Simulation summary

With DFT (PBEsol), we obtain for the Pt_Si defect in Cu2CdSiS4 (Pmn21, orthorhombic) (1/4 substitution) a ΔE_sub of 2.8 eV.

With r2SCAN+rVV10, we obtain for Zr3NbN4 (R-3m, rhombohedral) a N(E) within ~0.2 eV of E_F of 0.362 states/eV per atom.

With WC, we obtain for a RhGe4(10-10) slab (P3121, trigonal) (14.3 Å thick) a N(E) within ~0.2 eV of E_F of 0.326 states/eV per atom.

Calculations on an isolated sheet of InNbO3 (R-3, rhombohedral) (1L) with DFT-LDA yield an electron affinity (EA) of 3.2 eV.

Calculations on a neutral Rh vacancy (site 2 of 3) in Sr2Rh4BiSb3 (C222) (30-atom cell, from the pure elements) with MACE-MPA-0 (machine-learned potential) yield a ΔE_f of 0.7 eV.

With HSE12s, we obtain for an isolated sheet of BeTlSbCl6 (P3, trigonal) (thickness of 2 layers) a calculated smallest direct gap of 3.627 eV.

Calculations on a Sc2Se(100) slab (Pnma, orthorhombic) (10.8 Å thick) with vdW-DF3-opt1 yield a N(E) within ~0.2 eV of E_F of 1.093 states/eV per atom.

Calculations on the Sb_Bi defect (5-fold site) in AuSnBi2 (P4/nmm, tetragonal) (1/16 substitution) with HSE03 yield a N(E) within ~0.4 eV of E_F of 0.494 states/eV per atom.

Calculations on a ScZr4N5(110) slab (I4/m, tetragonal) (10.1 Å thick) with DFT (PBEsol) yield a γ_surf of 2.5 J m-2.

With r2SCAN meta-GGA, we obtain for an Y5GeTe4(001) slab (I4/m, tetragonal) (6.0 Å thick) a vacuum work function of 3.3 eV.

With optB88-vdW, we obtain for a potassium atom occupying a titanium lattice site in tetragonal O$_3$SrTi (1 in every 8 substituted) a M_tot per cell of 2.997 μ_B and a maximum spin magnetic moment on a single atom of 0.357 μ_B.

Calculations on Mn2Al3Si2 (Cm) with DFT (PBEsol) yield an E_form of -0.3 eV atom⁻¹.